Calculated properties

TASK run on interstitial Ga near the interface of amorphous SiO2 on amorphous InGaZnO4 (model 2), 2.3 Å into the amorphous SiO2 from interface 2, bonded to 5 O at charge +3, bonded to 1 O at charge +1 (remark: one site in one model; not converged with the cell's size; an unsure charge correction; its depth differs with its charge; the same calculation in HSE06 missed its lab check) finished: transition level above valence band of amorphous InGaZnO4 (+3/+1) = 2.06 eV
hybrid DFT (HSE06) run on O-site C near the a-Al2O3/a-InGaZnO4 interface, 1.2 angstroms inside the InGaZnO4 (amorphous) from interface 1 (remark: one site in one model; a metastable level; the glass itself may hold the carrier; a nearby site is lower; a lower state of another sort isn't counted; includes a wider rearrangement of the stack; an unsure charge correction; this method missed its lab check) finished: transition level above valence band of amorphous InGaZnO4 (+5/+4) = 0.63 eV